Computed values

Crystal	Symmetry	Method	Result
Co$_{3}$FeO$_{8}$	Cc	HSE06	calculated smallest direct gap 1.04 eV
Na2RaCoV2O8	P-3	HSE06	calculated smallest direct gap 3.98 eV; calculated E$_{g}$ (with SOC) 3.72 eV
CaAu$_{2}$Sn$_{2}$	P4/nmm	r2SCAN	reflectance dip wavelength 620 nm; reflectance at the dip minimum 47 %
Ca$_{2}$Pt$_{2}$Cu	Immm	r2SCAN	real part of the relative permittivity at 633 nm -0.74; imaginary dielectric function ε$_{2}$(633 nm) 11